| Formula | Space group | Theory | Compression modulus [GPa] |
|---|---|---|---|
| ErRh3Ge2 | Imma, #74 | r²SCAN | 167 |
| cubic Mg$_{4}$As$_{2}$Te | Fd$\bar{3}$m | r2SCAN+rVV10 | 49 |
| trigonal Ti$_{8}$KO$_{8}$N$_{4}$ | P$\bar{3}$m1 | r²SCAN | 74 |
| rhombohedral Al$_{8}$IrNi$_{8}$Si$_{2}$ | R3m | r²SCAN | 180 |